Q: What does rev-vdW-DF2 give for the reaction MoH2Cp2* → MoH2(cyclo[CCHCHCHCH])(Cp)* + H* on Mo(110) precovered with 11.4 O per nm² (slab cell with a surface area of 1.75 nm²) (remark: this method missed its lab check on clean surfaces' barriers; the layer has a lower arrangement that the search missed; the barrier may be far too high, as the path may not begin at the reactant's lowest pose)?
A: The E<sub>a</sub>,app (from the gas-phase reactant) is -1.34 eV.

Task: estimate the r2SCAN+rVV10//rev-vdW-DF2 result for the reaction AlH2(acac)* → AlH2* + acac* on Ir(111) (acac: acetylacetonate) (remark: the same calculation in rev-vdW-DF2 missed its lab check; the barrier may be far too high, as the path may not begin at the reactant's lowest pose).
Answer: E<sub>a</sub>,app (from the gas-phase reactant) -2.07 eV

Task: estimate the r2SCAN+rVV10//rev-vdW-DF2 result for the reaction Rh(acac)(cod)* → Rh(cyclo[CH2CH2CHCHCH2CHCHCH])(acac)* + H* on Rh(111) precovered with 4.5 C2H5 per nm² (1.57 nm² cell, acac: acetylacetonate, cod: 1,5-cyclooctadiene) (remark: the same calculation in rev-vdW-DF2 missed its lab check on clean surfaces' barriers; any barrier to entering the layer is left out; the slab's lower magnetic state isn't used).
Answer: E<sub>a</sub>,app (from the gas-phase reactant) -0.23 eV

Task: estimate the r2SCAN+rVV10//rev-vdW-DF2 result for the dissociation of adsorbed HCOOH into CHOH* and O* on Ru(0001) bearing 1.3 2,4-dimethylpentadienyl per nm² (1.59 nm² cell, dmpd: 2,4-dimethylpentadienyl) (remark: the same calculation in rev-vdW-DF2 missed its lab check on clean surfaces' barriers; any barrier to entering the layer is left out).
Answer: E<sub>a</sub>,app (from the gas-phase reactant) -0.29 eV

Q: What does RPBE//rev-vdW-DF2 give for AlCl3(ads) → AlCl2(ads) + Cl(ads) over EtCp-precovered (3.0 per nm²) Al/Ni-terminated NiAl(110) (simulation cell of 1.64 nm² in the surface plane) (remark: any barrier to entering the layer is left out)?
A: The E<sub>a</sub>,app (from the gas-phase reactant) is 0.21 eV.

Q: What does optB88-vdW//rev-vdW-DF2 give for the reaction H2* → 2 H* on Si-terminated C54-TiSi2(111) precovered with 10.3 Cl per nm² (slab cell with a surface area of 1.36 nm²) (remark: the same calculation in rev-vdW-DF2 missed its lab check on clean surfaces' barriers; the layer has a lower arrangement that the search missed; the barrier may be far too high, as the path may not begin at the reactant's lowest pose; the surface itself rearranges; counts from the reactant's rearranged layer; the top may be too high, as its layer is in a higher form than the reactant's; may include a further rebuilding of the surface)?
A: The E<sub>a</sub>,app (from the gas-phase reactant) is 0.39 eV and the ΔE<sub>TS</sub> relative to the clean surface (gas-phase reference for both) is 0.14 eV.

Q: What does rev-vdW-DF2 give for Si<sub>2</sub>Cl<sub>6</sub>* → SiCl<sub>2</sub>SiCl<sub>3</sub>* + Cl* on CoSi<sub>2</sub>(111), Si-terminated, 3.4 acac nm⁻² precoverage (1.49 nm² cell, acac: acetylacetonate) (remark: this method missed its lab check on clean surfaces' barriers; the layer has a lower arrangement that the search missed; counts from the reactant's rearranged layer; the top may be too high, as its layer is in a higher form than the reactant's; the barrier may be too low, as DFT didn't follow the whole path)?
A: The E<sub>a</sub>,app (from the gas-phase reactant) is 0.56 eV.

Task: estimate the optB88-vdW//rev-vdW-DF2 result for the reaction Ru(CO)5* → Ru(CO)4* + CO* on Al-terminated RuAl(100) precovered with 6.2 CO per nm² (1.61 nm² cell) (remark: the same calculation in rev-vdW-DF2 missed its lab check on clean surfaces' barriers; any barrier to entering the layer is left out).
Answer: E<sub>a</sub>,app (from the gas-phase reactant) -2.09 eV

Task: estimate the rev-vdW-DF2 result for the reaction SiH3N(CH3)2* → SiH2N(CH3)2* + H* on Co/Si-terminated CoSi(100) precovered with 3.4 CH2CHCH2 per nm² (1.17 nm² cell) (remark: this method missed its lab check on clean surfaces' barriers; the barrier may be too high, as the path starts above the reactants' lowest state; the layer rearranges into a higher form than its reference, and a lower one may exist).
Answer: E<sub>a</sub>,app (from the gas-phase reactant) -0.49 eV and ΔE<sub>TS</sub> relative to the clean surface (gas-phase reference for both) 1.48 eV

Q: What does optB88-vdW//rev-vdW-DF2 give for surface-bound SiCl<sub>3</sub>N(C(CH<sub>3</sub>)(NCH(CH<sub>3</sub>)<sub>2</sub>))(CH(CH<sub>3</sub>)<sub>2</sub>) splitting into surface-bound iPr-amd and SiCl<sub>3</sub> on NiSi(010) with Ni/Si termination (axes b < a < c) (iPr-amd: N,N'-diisopropylacetamidinate) (remark: the same calculation in rev-vdW-DF2 missed its lab check; the path may rise further; only an estimate, as no saddle converged)?
A: The E<sub>a</sub>,app (from the gas-phase reactant) is -0.43 eV.

Q: What does r2SCAN+rVV10//rev-vdW-DF2 give for the reaction Al(C<sub>2</sub>H<sub>5</sub>)<sub>3</sub>* → Al(C<sub>2</sub>H<sub>5</sub>)<sub>2</sub>* + C<sub>2</sub>H<sub>5</sub>* on Al/Rh-terminated RhAl(110) precovered with 9.9 F per nm² (slab cell with a surface area of 1.01 nm²) (remark: the same calculation in rev-vdW-DF2 missed its lab check on clean surfaces' barriers; the layer has a lower arrangement that the search missed; the surface itself rearranges; counts from the reactant's rearranged layer; the top may be too high, as its layer is in a higher form than the reactant's; the search may have missed a lower arrangement of the layer; may include a further rebuilding of the surface; any barrier to entering the layer is left out)?
A: The E<sub>a</sub>,app (from the gas-phase reactant) is -2.46 eV.

Q: What does RPBE//rev-vdW-DF2 give for the reaction AlH(CH3)2* → Al(CH3)2* + H* on Al/Sc-terminated Al3Sc(111) precovered with 8.6 Cl per nm² (1.16 nm² cell) (remark: the saddle has no imaginary mode on a rigid slab; the layer rearranges into a higher form than its reference, and a lower one may exist; any barrier to entering the layer is left out; the top lies below the separated reactants or products)?
A: The E<sub>a</sub>,app (from the gas-phase reactant) is -0.23 eV.